Simulation summary

Sc6TaSbO2 (space group Fm-3m) by SevenNet-0 (machine-learned potential) -> isotropic aggregate VP 6.021 km/s, isotropic aggregate VS 2.874 km/s, elastic Debye temperature θD 367.3 K
LuZnGa3 (space group I4mm), on the lattice of LaZnGa3 by DFT (r2SCAN) -> theoretical band gap 0.00 eV
Ba3SrSSe3 (space group Pmmm) by DFT-PBEsol -> hole effective mass mh* harmonically averaged over directions 0.475 m₀, G_VRH 24.78 GPa, E_VRH 62.33 GPa, largest normal-mode wavenumber at the simulation cell's Brillouin-zone center 188.8 cm-1, energy of mixing ΔE_mix (reference states: Ba4SSe3 and Sr4SSe3, both in space group Pmmm) 9.100 meV per atom, Poisson's ratio (Voigt–Reuss–Hill average) 0.258
Sn4PbSi3 (space group R3m) by optB88-vdW -> theoretical band gap 0.00 eV
Sr5CaMg2Ag4 (space group I4/mmm) by rMS-RPBEl -> D(E) averaged from about 0.4 eV below to about 0.4 eV above EF 0.755 states/eV per atom
Hg3Se2Te (space group C2) by DFT-PBEsol (remark: doubtful) -> directionally averaged lattice thermal conductivity κL at 300 K 0.383 W/m-K, directionally averaged lattice thermal conductivity at 300 K without isotope scattering 0.383 W/m-K
Y2GeMoO8 (space group I-4) by DFT-PBEsol -> effective mass of electrons 2.61 m₀
Ba2Sr2AsBiO (space group Imm2) by DFT (r2SCAN) -> formation energy from the elements -1.76 eV/atom
Nb4InGeN2 (space group P-6m2) by DFT-PBEsol (remark: without LO-TO splitting) -> highest optical phonon frequency at Γ 555 cm-1
MgCd5Pt4Au2 (space group I4/mmm) by rev-vdW-DF2 (remark: doubtful: it includes the strain energy of another functional's geometry) -> energy of mixing ΔE_mix (reference states: Mg3Pt2Au and Cd3Pt2Au, both in space group P4/mmm) -6.716 meV per atom
MoZnInF6 (space group P312) by hybrid DFT (HSE06) -> highest spin magnetic moment among all atomic sites 2.008 Bohr magnetons
RbLiSnCl6 (space group P312), -1.6% biaxial strain in the (0001) plane by hybrid DFT (HSE06) -> strain perpendicular to the (0001) plane 1.571 %
CaYCdAg (space group F-43m) by MACE-MPA-0 (machine-learned potential) (remark: without LO-TO splitting) -> highest optical phonon frequency at Γ 160 cm-1
LiScTe2 (space group P-3m1) by DFT-PBEsol (remark: doubtful) -> static k value 24.2
KAlO2 (space group Pna2_1), on the lattice of AgAlO2 by MACE-MPA-0 (machine-learned potential) (remark: without LO-TO splitting) -> highest optical phonon frequency at Γ 1053 cm-1
NaCl-type SnAs, at 3 GPa by DFT-PBEsol -> a-axis lattice constant 5.644 Å, ρ_calc 7.152 g/cc, average nearest-neighbor distance ⟨dNN⟩ 2.822 Å, minimum first-shell distance around As 2.822 Å, longest As–neighbour distance in the first coordination sphere 2.822 Å, (V − V0)/V0 -3.685 % [measured: SnAs (rock salt, Fm-3m) at ambient pressure: a = 5.725 Å]